aqueous cleavage of the Si-Br bond of Si(SiH3)3-Br (a cluster model of silicon after a halogen's etch) by HO2⁻ (keeping its O-O bond), 3 further explicit waters, etchant at 1 mol/L, associative path by PBE0-D3(BJ)/SMD//B3LYP-D4 (remark: this method missed its lab check; no saddle was found, so a constrained structure stands in for it; in ωB97M-V/SMD it lies below a neighboring minimum, so is no barrier from that side) -> Gibbs free energy of the first transition state (Si-O bond formation) relative to the separated reactants at 25 °C 27.7 kJ mol⁻¹